DFT results

1. monoclinic Ta2VC3 [C2/m, no. 12], Immm order: GGA-PBEsol atomic volume 10.3 Å3/atom